Calculated properties

[DFT-r2SCAN] crystalline Nb₃HfC₄–amorphous ZrO₂ interface, with 7 O/nm² at the interface (remark: a learned potential made the glass): separated-electrode WF = 5.467 eV
[DFT-r2SCAN] Y contact to BAs(110): specific interfacial energy = -2.73 J m-2
[HSE06 with spin–orbit coupling] InAsP (P fraction 0.6875)/InGaP (In fraction 0.875) heterojunction, (001) orientation, at the in-plane lattice constant of InP: conduction band offset of In₀.₈₇₅Ga₀.₁₂₅P with respect to InAs₀.₃₁₂₅P₀.₆₈₇₅ = 0.160 eV, valence band offset of InAs₀.₃₁₂₅P₀.₆₈₇₅ with respect to In₀.₈₇₅Ga₀.₁₂₅P = 0.165 eV, calculated bandgap of InAs₀.₃₁₂₅P₀.₆₈₇₅ = 1.020 eV, calculated bandgap of In₀.₈₇₅Ga₀.₁₂₅P = 1.345 eV
[DFT-r2SCAN] Co₃Nb–amorphous ZrO₂ interface (remark: a learned potential made the glass; this method failed a lab check: effective work function on HfO₂): effective work function (EWF) = 4.232 eV